First-principles data

When a surface Pt atom (bonded to H and 9 Pt; 0.1 Å above the adsorbate-free surface's top heavy atom; one of 2 alike) beside reacted dicobalt hexacarbonyl tert-butylacetylene (split into C12H9Co2O6 (on Pt) and H (on Pt)) on bare Pt(111) (coverage 0.94 per nm²) is calculated with RPBE ΔSCF on r2SCAN+rVV10 geometries (remark: its lab check passed, but had no case like this; other products may be lower), the EB(Pt 4f7/2) (EF = 0, calibrated to one experimental line) is 70.89 eV and the platinum 4f7/2 core-electron binding energy shift (ΔCEBE) from the same level in the substrate is -0.17 eV.
When a Pt atom (bonded to 5 C, and to N of the surface) of intact adsorbed Pt(MeCp)Me3 on pristine (0001) facet of β-phase Si3N4 (0.67 nm⁻² coverage) is calculated with HSE06 ΔSCF on r2SCAN+rVV10 geometries (remark: its lab check passed, but had no case like this; the surface is metastable, as it has a lower form; partly dissociated, with a bond stretched by over 18%; its calibration, in a metal, may not carry over; at best metastable, as a reacted form is lower; less sure for a transition metal in a compound), the Pt 4f7/2 binding energy (referenced to the vacuum level of the adsorbate-free surface, calibrated to one measured line) is 79.68 eV.